First-principles data

Within r2SCAN, N substituting for O (next to 1 Ge and 2 Zr) in Zr2TiGeO8 in Cmmm (1 in 32) is found to have a net spin magnetization integrated over the cell of 1 μ_B and a largest on-site spin moment of 0.660 μ_B.

Within LDA, Sc2Ir5B2Si in P4/mbm, no. 127 is found to have an electronic density of states near the Fermi level (within about 0.4 eV) of 0.257 states/eV per atom.

A Si_C^× center (site 3 of 3) in Mo4C3Si in Pmm2, no. 25 (32-atom simulation cell, with respect to the elemental phases) was studied in PBEsol, where its defect formation enthalpy ΔHf equals 0.44 eV.

Ag4Cu in I4/m, no. 87 was studied in vdW-DF-C09 (remark: doubtful: it includes the strain energy of another functional's geometry), where its ΔEf equals 0.08 eV per atom.

The (001) surface of calcium ruthenium trioxide in Pnma, no. 62 (slab thickness = 7.9 Å) was studied in HSE06 (remark: doubtful: it includes the strain energy of another functional's geometry), where its surface energy per unit area equals 1.28 J/m2.

Within PET-OMAD-S (machine-learned potential), a P_Ge center (next to 1 Ge and 3 Si) in SnGeSi4 in P3m1, no. 156 (substitution level 1/6) is found to have a substitutional energy of 0.40 eV.

A P_N center in antiperovskite Sc3InN in Pm-3m, no. 221 (substitution level 1/8) was studied in r2SCAN, where its electronic density of states near the Fermi level (within about 0.4 eV) equals 0.471 states/eV per atom.

Within r2SCAN, a Ni_Cu center (next to 4 Al and 8 Cu) in Cu5Al4 in I4/mmm, no. 139 (substitution level 1/15) is found to have an a-axis length of 7.836 Å, a unit-cell edge length c of 3.744 Å, a ⟨d⟩ from the doped site to its 12 NNs of 2.577 Å and a change in average atomic volume of -0.701 %.

Within MS-PBEl, a V_Te^× center (site 4 of 6) in HfZrPtTe6 in P3m1, no. 156 (36-atom simulation cell) is found to have an electronic density of states near the Fermi level (within about 0.4 eV) of 0.322 states/eV per atom.

The (110) surface of Ni8In in I4/mmm (10.7 Å film) was studied in r2SCAN, where its electronic density of states near the Fermi level (within about 0.2 eV) equals 1.227 states/eV per atom, its spin polarization P close to the Fermi level equals -67.25 % and its largest on-site spin moment equals 0.681 μ_B.

Within r2SCAN+D3(BJ), a free-standing 2D crystal of AgInP2Se6 in P-31c, no. 163 (1-layer slab) is found to have a valence band maximum below the vacuum level of 5.60 eV.

Within vdW-DF3-opt1, a Cu_Ge center (site 1 of 2) in Pt2Ge in P31m, no. 157 (substitution level 1/9) is found to have an electronic density of states near the Fermi level (within about 0.4 eV) of 0.424 states/eV per atom.

ordered Ba0.5Ca0.5Te in P4/mmm, no. 123 was studied in r2SCAN, where its V/N equals 38.9 Å³/atom.

The (100) surface of FeRh2Ge in I4/mmm, no. 139 (slab thickness = 7.9 Å) was studied in PBEsol, where its WF equals 4.79 eV.

yttrium niobate in P2/c, no. 13 was studied in PBEsol, where its a-axis length equals 5.087 Å, its b equals 5.389 Å, its unit-cell edge length c equals 5.278 Å, its mass density equals 5.674 g/cm^3, its average nearest-neighbor distance ⟨dNN⟩ equals 1.965 Å and its ∠(a, c) of the conventional cell equals 96.07 degrees. In the lab, YNbO4 (β-fergusonite, C2/c) shows a density of 5.57 g/cm³ (calculated from cell).

A neutral W vacancy (site 2 of 4) in VW7 in P4/mmm (32-atom cell, V-rich) was studied in r2SCAN+SOC (remark: doubtful: it includes the strain energy of another functional's geometry), where its defect formation enthalpy ΔHf equals 4.25 eV.